tetragonal Zr3Mn2Pt (#123)
functional: r2SCAN
average net Bader charge per Zr atom: 1.18 e
average net Bader charge per Mn atom: -0.87 e
average net Bader charge per Pt atom: -1.80 e

La6Zn5Ge (Cmmm)
functional: r2SCAN
average net Bader charge per La atom: 1.17 e
average net Bader charge per Zn atom: -1.07 e
average net Bader charge per Ge atom: -1.71 e

triclinic Fe4Ni7Pt (#2)
functional: r2SCAN
average net Bader charge per Fe atom: 0.41 e
average net Bader charge per Ni atom: -0.12 e
average net Bader charge per Pt atom: -0.81 e

orthorhombic PrOs2B2 (#70)
functional: r2SCAN
average net Bader charge per Pr atom: 1.66 e
average net Bader charge per Os atom: -0.57 e
average net Bader charge per B atom: -0.26 e

monoclinic CaNi3As2 (#12)
functional: r2SCAN
average net Bader charge per Ca atom: 1.40 e
average net Bader charge per Ni atom: -0.01 e
average net Bader charge per As atom: -0.68 e

ZnMnGa4Se8 (P-4)
functional: r2SCAN+rVV10
average net Bader charge per Zn atom: 0.81 e
average net Bader charge per Mn atom: 1.12 e
average net Bader charge per Ga atom: 1.07 e
average net Bader charge per Se atom: -0.78 e

tetragonal ZrMnCoP2 (#119)
functional: r2SCAN
average net Bader charge per Zr atom: 1.71 e
average net Bader charge per Mn atom: 0.24 e
average net Bader charge per Co atom: -0.13 e
average net Bader charge per P atom: -0.91 e

hexagonal MgNi2Zn3 (#191)
functional: r2SCAN
average net Bader charge per Mg atom: 1.58 e
average net Bader charge per Ni atom: -0.67 e
average net Bader charge per Zn atom: -0.08 e

rhombohedral Li8PoO6 (#148)
functional: r2SCAN
average net Bader charge per Li atom: 0.88 e
average net Bader charge per Po atom: 2.26 e
average net Bader charge per O atom: -1.55 e

monoclinic CsLiZn2Cl6 (#15)
functional: r2SCAN+rVV10
average net Bader charge per Cs atom: 0.87 e
average net Bader charge per Li atom: 0.90 e
average net Bader charge per Zn atom: 1.19 e
average net Bader charge per Cl atom: -0.69 e

hexagonal Ca3PtIn3Sn2 (#189)
functional: r2SCAN
average net Bader charge per Ca atom: 1.37 e
average net Bader charge per Pt atom: -1.59 e
average net Bader charge per In atom: 0.05 e
average net Bader charge per Sn atom: -1.33 e

V2NiRu (P4/mmm)
functional: r2SCAN
average net Bader charge per V atom: 0.95 e
average net Bader charge per Ni atom: -0.78 e
average net Bader charge per Ru atom: -1.12 e

monoclinic La3Ag2In4 (#12)
functional: r2SCAN
average net Bader charge per La atom: 1.38 e
average net Bader charge per Ag atom: -0.81 e
average net Bader charge per In atom: -0.63 e

tetragonal NiCu5Zn4 (#123)
functional: r2SCAN
average net Bader charge per Ni atom: -0.09 e
average net Bader charge per Cu atom: -0.13 e
average net Bader charge per Zn atom: 0.19 e

cubic Rb2NaLuI6 (#225)
functional: r2SCAN+rVV10
average net Bader charge per Rb atom: 0.89 e
average net Bader charge per Na atom: 0.86 e
average net Bader charge per Lu atom: 1.93 e
average net Bader charge per I atom: -0.76 e

orthorhombic Na2LiRhH4 (#63)
functional: r2SCAN
average net Bader charge per Na atom: 0.82 e
average net Bader charge per Li atom: 0.88 e
average net Bader charge per Rh atom: -0.51 e
average net Bader charge per H atom: -0.50 e